Simulation summary

PET-OMAD-S (machine-learned potential) predicts that In5AlP5As (P1) has a G_Hill of 30.31 GPa, a Hill-averaged Young's modulus of 78.66 GPa, a highest Γ-point phonon frequency of the simulation cell of 399.1 1/cm, a mixing enthalpy with respect to R3 In6P5As and R3 Al6P5As of 3.935 meV per atom, a Poisson's ratio (Hill) of 0.298 and an empirical-model Hv of 4.576 GPa.